DFT results

W at the Σ13 (431)[-111] STGB in bcc Mo, substituting for Mo 2.3 Å from the boundary plane, one solute atom per 1.01 nm² | DFT (r2SCAN) (remark: this method missed its lab check) | segregation energy relative to a substitutional site in bulk Mo (negative = favorable segregation) 0.10 eV
S at the Mo(110)/TiN(001) coincidence interface, one solute atom per 0.84 nm², matched at 12:10 surface cells, rotated by 26.2°, TiN strained by -1.9% and -4.1% | DFT-PBEsol (remark: not checked against measurements; an idealized interface, with no sites tried inside the TiN) | segregation energy at the most stable site, relative to a substitutional site in bulk Mo (negative = favorable segregation) -3.35 eV
S at the coincidence interface of Mo(110) with β-Si3N4(0001), substituting on the most compressed Mo site, one solute atom per 1.05 nm², matched at 15:2 surface cells, rotated by 19.5°, Si3N4 strained by 3.6% and 1.5% | DFT (r2SCAN) (remark: not checked against measurements; an idealized interface, with no sites tried inside the Si3N4) | segregation energy relative to a substitutional site in bulk Mo (negative = favorable segregation) -1.20 eV
Ru at the Mo(110)/α-quartz SiO2(0001) coincidence interface with O-terminated SiO2, substituting on the most compressed Mo site, one solute atom per 1.19 nm², matched at 17:6 surface cells, rotated by 4.7°, SiO2 strained by -0.9% and -4.3% | DFT (r2SCAN) (remark: not checked against measurements; an idealized interface, with no sites tried inside the SiO2; the partner has distorted) | segregation energy relative to a substitutional site in bulk Mo (negative = favorable segregation) -0.05 eV